Simulation summary

crystal; space group; case; theory; remark; result
CrC; Fm-3m; -0.8% biaxial strain in the (110) plane; PET-OMat-S (machine-learned potential); -; minimum optical phonon frequency ω_min at the Γ point (imaginary modes negative) 416.2 cm⁻¹
PdIn3; Cmcm; -; PET-OMat-S (machine-learned potential); -; minimum optical phonon frequency ω_min at the Γ point (imaginary modes negative) 29.58 cm⁻¹
Zr₂Cu₃; P4/nmm, tetragonal; -; MS-PBEl; doubtful: it includes the strain energy of another functional's geometry; formation energy from the elements -0.15 eV per atom
Hf₂SiC; P6₃/mmc, hexagonal; -; r2SCAN meta-GGA; -; density of states within about 0.2 eV of the Fermi energy 0.320 states/eV per atom
Ti₂Se; P6₃/mmc, hexagonal; -; HISS; -; theoretical energy band gap 0.00 eV
Mg₃Pd₄Al₂; P3̄m1, trigonal; -; DFT (PBEsol); -; compression modulus 114 GPa
Y₂AsTe; R3̄m, rhombohedral; -; DFT (PBEsol); -; compression modulus 74 GPa
SrCaOTe; P6₃mc, hexagonal; -; r2SCAN+D3(BJ)-ATM; -; formation energy from the elements -2.28 eV per atom
TeSbBr; P3m1, trigonal; -; r2SCAN+D3(BJ); -; "crystal density 5.494 g/cm3; ⟨dNN⟩ 2.987 Å; unit-cell parameter a 4.180 Å; c 6.576 Å; mean distance between the antimony site and the 6 closest atoms 3.001 Å"
Al6SbAs5; Cm; -; r2SCAN0; -; theoretical energy band gap 1.37 eV
Cs₃RbPd₂Te₄; C2, monoclinic; -; DFT (PBEsol); doubtful; "one-third of the trace of the high-frequency dielectric tensor 7.534; orientationally averaged refractive index in the long-wavelength limit 2.745"
CoIr3Sb4Se4; R3; on the lattice of CoIr3Sb4Te4; DD-r2SCANH; -; theoretical energy band gap 1.15 eV
Zr₂TaRh₉; P3̄m1, trigonal; -; PET-OMat-S (machine-learned potential); -; "aggregate shear-wave velocity VS 3.248 km s⁻¹; θD^el 434.5 K"
NaAlSe₂; R3̄m, rhombohedral; -; MACE-MPA-0 (machine-learned potential); -; "VRH shear modulus G 28.53 GPa; Young's modulus E in the Hill approximation 71.48 GPa; stiffness matrix element C11 102.3 GPa; stiffness matrix element C12 33.64 GPa; stiffness matrix element C13 20.78 GPa; stiffness matrix element C33 83.31 GPa"
Fe₃PdC; Pm3̄m, cubic; -; r2SCAN meta-GGA; -; minimum optical phonon frequency ω_min at the Γ point (imaginary modes negative) 149.2 cm⁻¹
Al₄N₃As; P3m1, trigonal; at 3 GPa; HSE06 hybrid DFT; -; volume 12.8 A^3/atom
Cs3KH4O4; P1; -; r2SCAN+D3(BJ); -; effective mass of electrons 0.40 m_0
MgCdZn₂S₄; I4̄2m, tetragonal; -; r2SCAN+D3(BJ); doubtful: it includes the strain energy of another functional's geometry; formation energy from the elements -1.14 eV per atom
BaFe₂C₂; I4/mmm, tetragonal; +3% biaxial strain in the (001) plane, other dimensions held; DFT (PBEsol); -; minimum optical phonon frequency ω_min at the Γ point (imaginary modes negative) 81.19 cm⁻¹
Ag4CaAs2; R-3m; -; DFT-LDA; -; formation energy from the elements -0.32 eV per atom
MgMnCo₂; P4/mmm, tetragonal; -0.75% biaxial strain in the (001) plane; r2SCAN meta-GGA; without LO-TO splitting; highest Γ-point phonon frequency 296 cm⁻¹
YN2; C2/c; -; r2SCAN+SOC; -; formation energy from the elements -0.98 eV per atom
infinite-layer SrCuO₂; P4/mmm, tetragonal; +1.6% biaxial strain in the (001) plane; DFT (PBEsol); -; volume 13.3 A^3/atom
Mg₂Zn₃S₄Te; R3m, rhombohedral; +1.5% biaxial strain in the (0001) plane; SevenNet-0 (machine-learned potential); without LO-TO splitting; highest Γ-point phonon frequency 367 cm⁻¹